First-principles data

Sc12Co6Ga in Im-3, #204 / r2SCAN / shear modulus G: 41 GPa / elastic modulus (E): 104 GPa